Simulation summary

| crystal | symmetry | case | functional | interstitial H donor level below the CBM (DD-RSH-CAM) [eV] | defect acceptor level above the VBM (DD-RSH-CAM) [eV] | DD-RSH-CAM energy separation between the deepest defect level and the nearer of the VBM and CBM [eV] |
|---|---|---|---|---|---|---|
| CsLi$_2$PSe$_4$ | I$\bar{4}$2m | H$_\text{i}$ | the study of a defect in DD-RSH-CAM (on r²SCAN+rVV10's structures) | 1.11 | 2.26 | 1.11 |